Simulation summary

Within the bands' velocities (r²SCAN, with PBEsol's spin-orbit correction), TaMoCN in Pmm2, no. 25 (spin-orbit: if heavy) is found to have a Drude plasma energy at the r2SCAN level, with any correction for the spin-orbit interaction of 2.21 eV.
Li5Pd4Pt in R-3m (spin-orbit: if heavy) was studied in the bands' velocities (r²SCAN, with PBEsol's spin-orbit correction), where its Drude plasma energy at the r2SCAN level, with any correction for the spin-orbit interaction equals 6.07 eV.